DFT results

[r2SCAN+SOC] Mg2La2Ag3AuGa2 (C2): E_f = -0.42 eV atom⁻¹
[rVV10] orthorhombic Br4 O4 Sc1 V3 (Fmm2, No. 42): E_f = -2.13 eV atom⁻¹
[RPA@r2SCAN] tetragonal Li1 N1 S1 Sr2 (P4/mmm, No. 123): E_f = -1.31 eV atom⁻¹
[MS-PBEl] rhombohedral ordered Ba0.5Sr0.5TeO4 (R-3, No. 148): E_f = -1.63 eV atom⁻¹